Calculated properties

a free-standing (101) film of 8 cation layers cut from tetragonal (P42/nmc) Hf0.5Zr0.5O2, indexed on a 3.6 × 3.6 × 5.2 Å cell, Hf and Zr in alternate planes, in-plane lattice relaxed, with areas as cut, bare; r2SCAN+rVV10 (remark: not checked against measurements); mean cation–anion bond length in cation layer 1 (numbered from the higher-vacuum-level side) 2.162 angstrom; mean cation–anion bond length in cation layer 2 (numbered from the higher-vacuum-level side) 2.151 angstrom; mean cation–anion bond length in cation layer 3 (numbered from the higher-vacuum-level side) 2.144 angstrom; mean cation–anion bond length in cation layer 4 (numbered from the higher-vacuum-level side) 2.139 angstrom; mean cation–anion bond length in cation layer 5 (numbered from the higher-vacuum-level side) 2.139 angstrom; mean cation–anion bond length in cation layer 6 (numbered from the higher-vacuum-level side) 2.144 angstrom
free-standing ZrO₂ slab (parent phase: monoclinic P21/c, orientation: (001), cation layers: 6), 2 O adsorbed as peroxide per 27 Å² cell on each surface; r2SCAN+rVV10 (remark: not checked against measurements); bond length averaged over cation layer 1 as counted from each of the two surfaces 2.119 angstrom; bond length averaged over cation layer 2 as counted from each of the two surfaces 2.137 angstrom; bond length averaged over cation layer 3 as counted from each of the two surfaces 2.139 angstrom
free-standing HfO₂ slab (parent phase: monoclinic P21/c, orientation: (1̄01), cation layers: 8), per face and per 35 Å² cell: 2 O exchanged, each for 2 F; r2SCAN+rVV10 (remark: not checked against measurements); bond length averaged over cation layer 1 as counted from each of the two surfaces 2.045 angstrom; bond length averaged over cation layer 2 as counted from each of the two surfaces 2.115 angstrom; bond length averaged over cation layer 3 as counted from each of the two surfaces 2.122 angstrom; bond length averaged over cation layer 4 as counted from each of the two surfaces 2.124 angstrom